First-principles data

Calculations on SiHI2 adsorbed on Si-terminated TaSi2(10-12) precovered with 6.5 I per nm² (in-plane cell area 1.53 nm²) with RPBE//rev-vdW-DF2 (remark: the same calculation in rev-vdW-DF2 missed its lab check on clean surfaces; the surface itself rearranges; the layer rearranges into a higher form than its reference, and a lower one may exist; an adsorbed state may be short-lived; the search may have missed a lower arrangement of the layer) yield an adsorption energy penalty vs. the clean surface (positive = weaker binding) of 2.09 eV.